| formula | space group | functional | calculated minimum vertical gap between the valence and conduction bands [eV] | observed |
|---|---|---|---|---|
| MgSe | I41md | r2SCAN+rVV10 | 2.02 | MgSe (zinc blende, F-43m): band gap = 4.05 eV (300 K) |
| Ba2ZnIrO6 | #166 | HSE | 1.90 | - |
| Na4WSe4S | #14 | r2SCAN+rVV10 | 1.21 | - |
| W2MoN6 | R32 | HSE | 1.57 | - |